r2SCAN meta-GGA predicts that Ce3 N2 O2 Te1 (#115) has a mass per unit volume of 7.07 g/cm3, an energy above the lowest-energy combination of other phases of 50 meV atom⁻¹ and an atomization energy per atom of 6.16 eV/atom.